Computed values

KCd2InSe4 (I-42m), +2% biaxial strain in the (001) plane by MACE-MPA-0 (machine-learned potential) (remark: doubtful: it relaxed to a cell whose proportions differ from the given one's by over 8%; without LO-TO splitting) => top optical phonon 198 cm⁻¹
RbAuI₂ (P6₃/mmc, no. 194) by r2SCAN meta-GGA => static permittivity 3.6
ZrRu₂Sn (Fm-3m, no. 225), +1% biaxial strain in the (001) plane, other dimensions held by HISS => lowest optical phonon at the zone centre (negative if imaginary) 185.8 cm⁻¹
Zr₂VZn (P4/mmm, no. 123) by DFT (PBEsol) => volume 17.7 Å³ per atom
Ta₃Pd₂ (I4/mmm, no. 139) by DFT (PBEsol) => resistivity times mean free path, ρλ (in the basal plane) 7.675 10⁻¹⁶ Ω m², resistivity times mean free path, ρλ (along c) 18.15 10⁻¹⁶ Ω m², Poisson's ratio (Hill average) 0.361
BaPt₃P (P4mm, no. 99) by PET-MAD-S 1.6 (machine-learned potential) => volume 19.4 Å³ per atom
MgPbPAs (I2₁2₁2₁, no. 24) by DFT (PBEsol) => bulk modulus 49 GPa
CsNaLiTaS₄ (I-4, no. 82), at 3 GPa by AM05 => calculated band gap 2.52 eV
Zr₂NiSi₂ (P4/mbm, no. 127) by rSCAN => density of states within about 0.2 eV of the Fermi level 0.429 states/eV per atom
CdZn3TeSe3 (Pm) by Stillinger-Weber (force field) => volume 25.4 Å³ per atom
VCo2Al (Fm-3m) by DFT (PBEsol) => net moment 0.50 μB per atom [observed: saturation moment per atom = 0.46 μB (L2_1)]
CrPdNi4 (F-43m) by HSEsol (remark: not the ground state) => volume 12.1 Å³ per atom
K₂CaCl₄ (C2/m, no. 12) by MACE-MPA-0 (machine-learned potential) => bulk modulus 17 GPa
CdZnGa6 (P4/mmm) by r2SCAN meta-GGA => density 6.861 g/cm³, mean distance to the nearest neighbour 2.883 Å, lattice constant a 4.167 Å, lattice constant c 8.311 Å, mean distance from the Cd site to its 12 nearest neighbours 2.999 Å
LaCo₂Sn₂B (P4/mmm, no. 123), on the lattice of LaCo2Ga2B by r2SCAN meta-GGA => net moment 0.26 μB per atom
RbAlPH (P6₃mc, no. 186) by rev-vdW-DF2 => volume 21.8 Å³ per atom
Gd₃HfO (P-4m2, no. 115) by HSE06 hybrid DFT (remark: doubtful: the cells may be in different spin or electronic states, so their differences needn't come from the stated change) => energy of formation -0.97 eV per atom
Pb₄SnS₄Se (R-3m, no. 166) by r2SCAN meta-GGA => volume 26.8 Å³ per atom
Al₂ScSn (P4/mmm, no. 123) by r2SCAN meta-GGA => energy of formation -0.34 eV per atom
NbRuGe (P-6m2, no. 187) by DFT (PBEsol) => lowest optical phonon at the zone centre (negative if imaginary) 116.4 cm⁻¹, resistivity from phonons at 300 K (in the basal plane) 30.39 μΩ cm, resistivity from phonons at 300 K (along c) 18.18 μΩ cm, electron-phonon coupling constant λ 0.597, electrons' mean free path at 300 K 4.692 nm
BaCaAg₂Te₂F₂ (P4mm, no. 99), at 3 GPa by r2SCAN meta-GGA => static permittivity 13.5
Ba₃PtO₄ (I4/mmm, no. 139), +0.5% biaxial strain in the (001) plane by r2SCAN+SOC => energy relative to the unstrained cell 0.867 meV/atom, mean in-plane stress, positive in tension 1.510 GPa
strontium gallate (P2₁/m, no. 11) by HSE06 hybrid DFT => calculated smallest direct gap 5.038 eV
orthorhombic zinc silicon nitride, +1.8% shear strain between [001] and [100] by MS1 (remark: doubtful: the cell may not be fully relaxed) => energy relative to the unstrained cell 0.962 meV/atom
BaInAu₂Zn₂ (C2/m, no. 12) by DFT (PBEsol) => calculated band gap 0.00 eV
ZnGa₂ZrN₄ (I-4, no. 82) by r2SCAN+D3(BJ) => static permittivity 11.7
Ga₃AlSbAs₃ (Pmm2, no. 25) by GFN1-xTB (tight binding) => shear modulus (Hill average) 22.05 GPa, Young's modulus (Hill average) 58.82 GPa, Poisson's ratio (Hill average) 0.334, Vickers hardness (empirical estimate) 3.330 GPa, longitudinal speed of sound in a polycrystal 4.233 km/s, transverse speed of sound in a polycrystal 2.115 km/s
KIrTe₂ (P6₃/mmc, no. 194) by vdW-DF3-opt2 => lowest optical phonon at the zone centre (negative if imaginary) 23.74 cm⁻¹
CsLiZnO₂ (I-4m2, no. 119) by DFT (PBEsol) => mean electron mass 0.33 electron masses
3R-WS2 (R3m), +1.2% uniaxial strain along [1-100] by HSE06+D3(BJ) => calculated smallest direct gap 2.288 eV [observed: unstrained WS2 (3R, R3m): smallest direct gap = 2.06 eV (77 K, A exciton transition energy, exciton binding not added)]
MoBr₆ (R-3, no. 148), at 8 GPa by DFT-LDA => lowest optical phonon at the zone centre (negative if imaginary) 75.31 cm⁻¹
MgGa₄O₇ (C2/c, no. 15), at 3 GPa by HSE06+BSE => refractive index at 589 nm with excitons 1.891